Calculated properties

When CsKC8N6 [Cm] is calculated with r2SCAN meta-GGA (remark: doubtful: the cell and its end members may not have kept one structure), the energy of mixing from KC4N3 and CsC4N3 in the P-1 structure is 2.985 meV/atom.